revTPSS gives Zn3HgSeTe3 (R3m) (remark: doubtful: it includes the strain energy of another functional's geometry) an E_form of -0.30 eV per atom. PBE gives tetragonal Ba2HfO4 (I4/mmm, No. 139) (under 8 GPa pressure) an atomic volume of 16.1 Å3/atom. LDA gives tetragonal ordered SrZr0.5Ti0.5O3 (P4/mmm, No. 123) (under 15 GPa pressure) an atomic volume of 11.8 Å3/atom. LAK gives monoclinic HfTa2C3 (C2/m, No. 12) (remark: doubtful: it includes the strain energy of another functional's geometry) an energy relative to the P2/m ordering of -10.32 meV atom⁻¹.